First-principles data

When trigonal K2PbSe2 (space group P-3m1, No. 164) is calculated with HSE06 hybrid DFT, the density is 4.415 g/cm³, the mean distance to the nearest neighbour is 3.137 Å, the lattice constant a is 4.952 Å and the mean distance from the K site to its 7 nearest neighbours is 3.418 Å.